Formula  Space group  Case  Theory  Calculated band gap [eV]  lab value
SnSi5  I-4m2  -  GW (G0W0@PBE)  0.77  -
aluminum nitride  -  -2.25% biaxial strain parallel to (0001), zero out-of-plane strain  HSE06@PBE  6.11  unstrained AlN (wurtzite, P63mc): band gap 6.2 eV (300 K, direct)